Simulation summary

* CF3C(O)2CHC(CF3)O* dissociation into CHC(CF3)O* and CF3C(O)O* on Rh(111): harmonic transition-state theory on rev-vdW-DF2 (remark: this method missed its lab check on barriers) log10(k1/s⁻¹), forward step, T = 200 °C 9.6, log10(k1/s⁻¹), forward step, T = 300 °C 10.3, log10(k1/s⁻¹), forward step, T = 400 °C 10.8, common logarithm of the rate constant of the back reaction in s⁻¹ per site, at 300 °C and unit coverages 0.3
* the reaction SiH3Cl* → SiH2Cl* + H* on Ni/Si-terminated NiSi(111): harmonic transition-state theory on RPBE//rev-vdW-DF2 (remark: the saddle is mainly another motion than the bond's breaking; the reactant is unbound in this method, so this means little) log10(k1/s⁻¹), forward step, T = 200 °C 8.8, log10(k1/s⁻¹), forward step, T = 300 °C 9.3, log10(k1/s⁻¹), forward step, T = 400 °C 9.6
* dissociation of adsorbed SiF2N(CH3)2 into adsorbed N(CH3)2 and adsorbed SiF2 on the Ru/Si-terminated (110) surface of CsCl-type RuSi: harmonic transition-state theory on RPBE//rev-vdW-DF2 log10(k1/s⁻¹), forward step, T = 200 °C 4.1, log10(k1/s⁻¹), forward step, T = 300 °C 5.8, log10(k1/s⁻¹), forward step, T = 400 °C 7.1, common logarithm of the rate constant of the back reaction in s⁻¹ per site, at 300 °C and unit coverages 11.8
* MoO2(CH3)Br* dissociation into MoO2Br* and CH3* on Mo(321): harmonic transition-state theory on rev-vdW-DF2 (remark: this method missed its lab check on barriers; further bonds break past the saddle) log10(k1/s⁻¹), forward step, T = 200 °C 8.8, log10(k1/s⁻¹), forward step, T = 300 °C 9.5, log10(k1/s⁻¹), forward step, T = 400 °C 10.1, common logarithm of the rate constant of the back reaction in s⁻¹ per site, at 300 °C and unit coverages 2.8
* elementary step COH* + * → OH* + C* on Ir(211): harmonic transition-state theory on r2SCAN+rVV10//rev-vdW-DF2 (remark: the same calculation in rev-vdW-DF2 missed its lab check on barriers) log10(k1/s⁻¹), forward step, T = 200 °C -0.8, log10(k1/s⁻¹), forward step, T = 300 °C 1.6, log10(k1/s⁻¹), forward step, T = 400 °C 3.2, common logarithm of the rate constant of the back reaction in s⁻¹ per site, at 300 °C and unit coverages -0.4
* CH2NH2_ad → CH2NH_ad + H_ad on PtSi (011) (Si-terminated, axes b < a < c): harmonic transition-state theory on optB88-vdW//rev-vdW-DF2 (remark: the same calculation in rev-vdW-DF2 missed its lab check on barriers) log10(k1/s⁻¹), forward step, T = 200 °C 4.4, log10(k1/s⁻¹), forward step, T = 300 °C 5.9, log10(k1/s⁻¹), forward step, T = 400 °C 6.9, common logarithm of the rate constant of the back reaction in s⁻¹ per site, at 300 °C and unit coverages 0.1
* WO2F* dissociation to WO2* + F* at the (110) surface of tungsten: harmonic transition-state theory on RPBE//rev-vdW-DF2 log10(k1/s⁻¹), forward step, T = 200 °C -2.0, log10(k1/s⁻¹), forward step, T = 300 °C 0.5, log10(k1/s⁻¹), forward step, T = 400 °C 2.3, common logarithm of the rate constant of the back reaction in s⁻¹ per site, at 300 °C and unit coverages 2.1
* bond cleavage in SiF4* forming SiF3* + F* on Si-terminated tetragonal MoSi2(112) after preadsorption of 14.5 F atoms nm⁻², 1.24 nm² cell: harmonic transition-state theory on r2SCAN+rVV10//rev-vdW-DF2 (remark: the same calculation in rev-vdW-DF2 missed its lab check on clean surfaces' barriers; the surface itself rearranges; the layer rearranges into a lower form than its reference; the layer has a lower arrangement that the search missed; counts from the reactant's rearranged layer; the top may be too high, as its layer is in a higher form than the reactant's; may include a further rebuilding of the surface; only an estimate, as no saddle converged) log10(k1/s⁻¹), forward step, T = 200 °C -22.2, log10(k1/s⁻¹), forward step, T = 300 °C -16.5, log10(k1/s⁻¹), forward step, T = 400 °C -12.5
* O2* dissociation to 2 O* on Ni(111): harmonic transition-state theory on rev-vdW-DF2 (remark: this method missed its lab check on barriers; it probably has a faster way to split) log10(k1/s⁻¹), forward step, T = 200 °C 12.4, log10(k1/s⁻¹), forward step, T = 300 °C 12.4, log10(k1/s⁻¹), forward step, T = 400 °C 12.5, common logarithm of the rate constant of the back reaction in s⁻¹ per site, at 300 °C and unit coverages -15.4, log10 γ at 300 °C, γ = reaction probability per gas-surface collision 0.0
* scission of SiN(CH3)2* into N(CH3)2* and Si* on an Si-terminated Mo5Si3(110) surface: harmonic transition-state theory on RPBE//rev-vdW-DF2 log10(k1/s⁻¹), forward step, T = 200 °C -4.1, log10(k1/s⁻¹), forward step, T = 300 °C -1.3, log10(k1/s⁻¹), forward step, T = 400 °C 0.6, common logarithm of the rate constant of the back reaction in s⁻¹ per site, at 300 °C and unit coverages 3.2
* dissociation step *CH3C(CH3)N → *CH3CN + *CH3 on the (100) facet of TiN terminated by both N and Ti: harmonic transition-state theory on RPBE//rev-vdW-DF2 log10(k1/s⁻¹), forward step, T = 200 °C -4.7, log10(k1/s⁻¹), forward step, T = 300 °C -1.6, log10(k1/s⁻¹), forward step, T = 400 °C 0.5, common logarithm of the rate constant of the back reaction in s⁻¹ per site, at 300 °C and unit coverages 3.2
* reaction Ni(dmap)2* → Ni(dmap)* + dmap* on Si-terminated NiSi2(111), dmap: 1-dimethylamino-2-propoxide: harmonic transition-state theory on r2SCAN+rVV10//rev-vdW-DF2 (remark: the same calculation in rev-vdW-DF2 missed its lab check on barriers) log10(k1/s⁻¹), forward step, T = 200 °C 8.3, log10(k1/s⁻¹), forward step, T = 300 °C 9.1, log10(k1/s⁻¹), forward step, T = 400 °C 9.7, common logarithm of the rate constant of the back reaction in s⁻¹ per site, at 300 °C and unit coverages -22.2, log10 γ at 300 °C, γ = reaction probability per gas-surface collision 0.0
* surface reaction Al(C2H5)I_ads → AlI_ads + C2H5_ads on Al3Ta(110), Al termination: harmonic transition-state theory on rev-vdW-DF2 (remark: this method missed its lab check on barriers; the saddle has no imaginary mode on a rigid slab) log10(k1/s⁻¹), forward step, T = 200 °C 3.5, log10(k1/s⁻¹), forward step, T = 300 °C 5.0, log10(k1/s⁻¹), forward step, T = 400 °C 6.1
* reaction Ti(CH3CH(CH2)CH3)(CH3)Cl2* + H* → Ti(CH3)Cl2* + CH3CH(CH3)CH3* on Al-terminated γ-TiAl(110): harmonic transition-state theory on rev-vdW-DF2 (remark: this method missed its lab check on barriers; a much lower path may exist) log10 of the forward rate constant in site⁻¹ s⁻¹ at 200 °C and unit coverages -0.7, log10 of the forward rate constant in site⁻¹ s⁻¹ at 300 °C and unit coverages 1.9, log10 of the forward rate constant in site⁻¹ s⁻¹ at 400 °C and unit coverages 3.7, common logarithm of the rate constant of the back reaction in s⁻¹ per site, at 300 °C and unit coverages 0.9
* SiN(CH3)2* + H* → HN(CH3)2* + Si* on an Si-terminated Mo3Si(110) slab: harmonic transition-state theory on RPBE//rev-vdW-DF2 log10 of the forward rate constant in site⁻¹ s⁻¹ at 200 °C and unit coverages 1.6, log10 of the forward rate constant in site⁻¹ s⁻¹ at 300 °C and unit coverages 3.7, log10 of the forward rate constant in site⁻¹ s⁻¹ at 400 °C and unit coverages 5.2, common logarithm of the rate constant of the back reaction in s⁻¹ per site, at 300 °C and unit coverages 0.6
* the reaction CCCHCO* → CCHCC* + O* on Cu(111): harmonic transition-state theory on RPBE//rev-vdW-DF2 log10(k1/s⁻¹), forward step, T = 200 °C -8.5, log10(k1/s⁻¹), forward step, T = 300 °C -4.9, log10(k1/s⁻¹), forward step, T = 400 °C -2.3, common logarithm of the rate constant of the back reaction in s⁻¹ per site, at 300 °C and unit coverages 6.3
* Mo(NH3)F3(ad) → Mo(NH3)F2(ad) + F(ad) on β-Mo2N(001) (Mo/N-terminated): harmonic transition-state theory on r2SCAN+rVV10//rev-vdW-DF2 (remark: the same calculation in rev-vdW-DF2 missed its lab check on barriers) log10(k1/s⁻¹), forward step, T = 200 °C 8.7, log10(k1/s⁻¹), forward step, T = 300 °C 9.4, log10(k1/s⁻¹), forward step, T = 400 °C 9.9, common logarithm of the rate constant of the back reaction in s⁻¹ per site, at 300 °C and unit coverages 9.0
* carbon-depositing step CHC* → CH* + C* on aluminum-terminated RuAl(100): harmonic transition-state theory on optB88-vdW//rev-vdW-DF2 (remark: the same calculation in rev-vdW-DF2 missed its lab check on barriers) log10(k1/s⁻¹), forward step, T = 200 °C -5.2, log10(k1/s⁻¹), forward step, T = 300 °C -2.1, log10(k1/s⁻¹), forward step, T = 400 °C 0.1, common logarithm of the rate constant of the back reaction in s⁻¹ per site, at 300 °C and unit coverages 5.1
* the reaction SiH4* → SiH3* + H* on Si-terminated C54-TiSi2(111) precovered with 4.4 CH3CH(CH3)O per nm², 1.36 nm² cell: harmonic transition-state theory on optB88-vdW//rev-vdW-DF2 (remark: the same calculation in rev-vdW-DF2 missed its lab check on clean surfaces' barriers; the surface itself rearranges; the layer rearranges into a lower form than its reference; an adsorbed state may be short-lived; it may split as it lands; the layer has a lower arrangement that the search missed; counts from the reactant's rearranged layer; the top may be too high, as its layer is in a higher form than the reactant's; the search may have missed a lower arrangement of the layer) log10(k1/s⁻¹), forward step, T = 200 °C 1.4, log10(k1/s⁻¹), forward step, T = 300 °C 2.8, log10(k1/s⁻¹), forward step, T = 400 °C 3.8
* the reaction HCOOH* → HCOO* + H* on Co(0001): harmonic transition-state theory on r2SCAN+rVV10//rev-vdW-DF2 (remark: the same calculation in rev-vdW-DF2 missed its lab check on barriers) log10(k1/s⁻¹), forward step, T = 200 °C 10.6, log10(k1/s⁻¹), forward step, T = 300 °C 11.1, log10(k1/s⁻¹), forward step, T = 400 °C 11.4, common logarithm of the rate constant of the back reaction in s⁻¹ per site, at 300 °C and unit coverages 2.8, log10 γ at 300 °C, γ = reaction probability per gas-surface collision 0.0
* CCHCHCHO* dissociation to CCHCHCO* + H* at the (10-11) surface of ruthenium: harmonic transition-state theory on optB88-vdW//rev-vdW-DF2 (remark: the same calculation in rev-vdW-DF2 missed its lab check on barriers) log10(k1/s⁻¹), forward step, T = 200 °C 10.0, log10(k1/s⁻¹), forward step, T = 300 °C 10.5, log10(k1/s⁻¹), forward step, T = 400 °C 10.9, common logarithm of the rate constant of the back reaction in s⁻¹ per site, at 300 °C and unit coverages 6.5
* dissociation step *CHNH2 → *NH2 + *CH on the (110) facet of CoAl terminated by both Al and Co: harmonic transition-state theory on optB88-vdW//rev-vdW-DF2 (remark: the same calculation in rev-vdW-DF2 missed its lab check on barriers) log10(k1/s⁻¹), forward step, T = 200 °C 9.6, log10(k1/s⁻¹), forward step, T = 300 °C 10.3, log10(k1/s⁻¹), forward step, T = 400 °C 10.8, common logarithm of the rate constant of the back reaction in s⁻¹ per site, at 300 °C and unit coverages 3.3
* reaction Rh(Me-amd)(CO)2* → Rh(CH3NC(CH3)NCH2)(CO)2* + H* on Al/Rh-terminated RhAl(110), Me-amd: N,N'-dimethylacetamidinate: harmonic transition-state theory on r2SCAN+rVV10//rev-vdW-DF2 (remark: the same calculation in rev-vdW-DF2 missed its lab check on barriers) log10(k1/s⁻¹), forward step, T = 200 °C 5.7, log10(k1/s⁻¹), forward step, T = 300 °C 7.2, log10(k1/s⁻¹), forward step, T = 400 °C 8.3, common logarithm of the rate constant of the back reaction in s⁻¹ per site, at 300 °C and unit coverages 4.1, log10 γ at 300 °C, γ = reaction probability per gas-surface collision 0.0
* loss of one H atom from adsorbed CH3N to the surface, forming CH2N* and H*, on Si-terminated TaSi2(10-12): harmonic transition-state theory on optB88-vdW//rev-vdW-DF2 (remark: the same calculation in rev-vdW-DF2 missed its lab check on barriers; the surface itself rearranges) log10(k1/s⁻¹), forward step, T = 200 °C 2.5, log10(k1/s⁻¹), forward step, T = 300 °C 4.3, log10(k1/s⁻¹), forward step, T = 400 °C 5.6, common logarithm of the rate constant of the back reaction in s⁻¹ per site, at 300 °C and unit coverages 7.4
* the reaction Co(tmeda)Cl2* → CoCl2* + tmeda* on Si-terminated CoSi2(111), tmeda: tetramethylethylenediamine: harmonic transition-state theory on r2SCAN+rVV10//rev-vdW-DF2 (remark: the same calculation in rev-vdW-DF2 missed its lab check on barriers; the barrier may be far too high, as the path may not begin at the reactant's lowest pose; only an estimate, as no saddle converged) log10(k1/s⁻¹), forward step, T = 200 °C 9.1, log10(k1/s⁻¹), forward step, T = 300 °C 9.4, log10(k1/s⁻¹), forward step, T = 400 °C 9.7, common logarithm of the rate constant of the back reaction in s⁻¹ per site, at 300 °C and unit coverages 6.3, log10 γ at 300 °C, γ = reaction probability per gas-surface collision 0.0
* CH3CH(CH2)CH3 transfer from adsorbed Ti(CH3CH(CH2)CH3)F3 to the Al-terminated Al3Ti(110) surface to leave adsorbed TiF3: harmonic transition-state theory on rev-vdW-DF2 (remark: this method missed its lab check on barriers; the saddle has no imaginary mode on a rigid slab; the program warned about an electronic state) log10(k1/s⁻¹), forward step, T = 200 °C 4.0, log10(k1/s⁻¹), forward step, T = 300 °C 5.6, log10(k1/s⁻¹), forward step, T = 400 °C 6.8, common logarithm of the rate constant of the back reaction in s⁻¹ per site, at 300 °C and unit coverages 9.8
* H atom transfer from adsorbed CH3NH to the Si-terminated (112) surface of tetragonal WSi2, leaving CH2NH*: harmonic transition-state theory on rev-vdW-DF2 (remark: this method missed its lab check on barriers) log10(k1/s⁻¹), forward step, T = 200 °C 0.0, log10(k1/s⁻¹), forward step, T = 300 °C 2.0, log10(k1/s⁻¹), forward step, T = 400 °C 3.5, common logarithm of the rate constant of the back reaction in s⁻¹ per site, at 300 °C and unit coverages 4.5
* SiI3CH2CHCH2* → CH2CHCH2* + SiI3* step on the Ni-terminated (100) facet of δ-Ni2Si, indexed with b < a < c: harmonic transition-state theory on RPBE//rev-vdW-DF2 (remark: only an estimate, as no saddle converged) log10(k1/s⁻¹), forward step, T = 200 °C 7.5, log10(k1/s⁻¹), forward step, T = 300 °C 8.5, log10(k1/s⁻¹), forward step, T = 400 °C 9.3, common logarithm of the rate constant of the back reaction in s⁻¹ per site, at 300 °C and unit coverages -2.5, log10 γ at 300 °C, γ = reaction probability per gas-surface collision -5.1
* the reaction Ta(CH3)2(NH3)Cl2* → Ta(CH3)2(NH2)Cl2* + H* on N-terminated ε-TaN(10-11): harmonic transition-state theory on optB88-vdW//rev-vdW-DF2 (remark: the same calculation in rev-vdW-DF2 missed its lab check on barriers; further bonds break past the saddle) log10(k1/s⁻¹), forward step, T = 200 °C 4.1, log10(k1/s⁻¹), forward step, T = 300 °C 5.6, log10(k1/s⁻¹), forward step, T = 400 °C 6.7, common logarithm of the rate constant of the back reaction in s⁻¹ per site, at 300 °C and unit coverages -3.9
* elementary step Al(C2H5)3F* + IrF5* → Al(C2H5)2F* + Ir(C2H5)F5* on Al/Ir-terminated IrAl(110): harmonic transition-state theory on r2SCAN+rVV10//rev-vdW-DF2 (remark: the same calculation in rev-vdW-DF2 missed its lab check on barriers; a bond is so stretched that an adsorbate may be little more than its pieces; a lower path, on which other bonds change too, may exist; a lower minimum lies just before the saddle; only an estimate, as no saddle converged; further bonds break past the saddle) log10 of the forward rate constant in site⁻¹ s⁻¹ at 200 °C and unit coverages -8.9, log10 of the forward rate constant in site⁻¹ s⁻¹ at 300 °C and unit coverages -4.9, log10 of the forward rate constant in site⁻¹ s⁻¹ at 400 °C and unit coverages -2.0
* the reaction AlClI* → AlI* + Cl* on Al-terminated θ-CuAl2(001): harmonic transition-state theory on optB88-vdW//rev-vdW-DF2 (remark: the same calculation in rev-vdW-DF2 missed its lab check on barriers) log10(k1/s⁻¹), forward step, T = 200 °C 8.3, log10(k1/s⁻¹), forward step, T = 300 °C 9.1, log10(k1/s⁻¹), forward step, T = 400 °C 9.6, common logarithm of the rate constant of the back reaction in s⁻¹ per site, at 300 °C and unit coverages 10.5
* the reaction Al(CH3CH(CH2)CH3)2* → Al(CH3CH(CH2)CH3)* + CH3CH(CH2)CH3* on Al/Ni-terminated NiAl(110): harmonic transition-state theory on rev-vdW-DF2 (remark: this method missed its lab check on barriers; the saddle has no imaginary mode on a rigid slab) log10(k1/s⁻¹), forward step, T = 200 °C 6.7, log10(k1/s⁻¹), forward step, T = 300 °C 7.6, log10(k1/s⁻¹), forward step, T = 400 °C 8.2, common logarithm of the rate constant of the back reaction in s⁻¹ per site, at 300 °C and unit coverages 11.0